Computed values

[PBEsol] CuV2Si2 (P4/mbm, #127) (remark: doubtful: two programs disagree under PBEsol): extinction coefficient at 589 nm = 2.785
[PBEsol] WMo4Si3 (I4/mcm, #140), +2.25% shear deformation between [100] and [001] (remark: doubtful: two programs disagree under PBEsol): extinction coefficient at 589 nm = 2.691
[r2SCAN] ordered Sr0.5Ca0.5Se2 (P4/nbm, #125) (remark: doubtful: two programs disagree under PBEsol): extinction coefficient at 589 nm = 0.103
[HSE06] CdHg3MgSe5 (Imm2, #44), 3 GPa (remark: doubtful): extinction coefficient at 589 nm = 0.448
[HSE06] Tl4CdHgSi2Se8 (P-42m, #111), constrained to the Tl4CdHgSi2Te8 lattice (remark: doubtful): extinction coefficient at 589 nm = 0.166
[PBEsol] AgSnTlS3 (Cmcm, #63), under biaxial strain of -1.6% in the (001) plane (remark: doubtful): extinction coefficient at 589 nm = 1.794
[r2SCAN] K2PbSnGeTe4 (Cm, #8) (remark: doubtful: two programs disagree under PBEsol): extinction coefficient at 589 nm = 1.235
[rev-vdW-DF2] Ga3SbSe2Te4 (Pm) (remark: doubtful): extinction coefficient at 589 nm = 2.278
[r2SCAN] Hf3NbC2Si2 (P3m1, #156) (remark: doubtful: two programs disagree under PBEsol): extinction coefficient at 589 nm = 2.588
[PBEsol] Co3Pt2PdNi2 (Pmmm), +2.4% uniaxial strain along [001] (remark: doubtful: two programs disagree under PBEsol): extinction coefficient at 589 nm = 4.802
[r2SCAN] Sc2C (P-3m1) (remark: doubtful: two programs disagree under PBEsol): extinction coefficient at 589 nm = 1.433
[DD-r2SCANH] Ag3CuS2 (I4_1/a, #88), under biaxial strain of +1.6% in the (001) plane (remark: doubtful): extinction coefficient at 589 nm = 0.117
[PBEsol+D3(BJ)] Hg2ZnSeTe2 (P3m1, #156), 6 GPa (remark: doubtful): extinction coefficient at 589 nm = 1.068
[HSE06] In4Al2Sb3As3 (P-4m2), +2.4% biaxial strain in the (001) plane, other dimensions held (remark: doubtful): extinction coefficient at 589 nm = 1.009
[PBEsol] TaP (Cmcm, #63), under biaxial strain of +2% in the (001) plane (remark: doubtful: two programs disagree under PBEsol): extinction coefficient at 589 nm = 3.148
[PBEsol] In4AlP4Sb (Imm2, #44), 1 GPa (remark: doubtful): extinction coefficient at 589 nm = 0.581